Formula & System & Theory & Remark & Φ$_{bare}$ [eV] \\
\hline
clean Al(111) & ordered monolayer of the carboxylic acid C7HF5O2 (R-COOH → RCOO* + ½ H2, R = pentafluorophenyl), coverage 4.15 molecules nm⁻², 2 per surface cell & rev-vdW-DF2 & not checked against measurements & 4.23 \\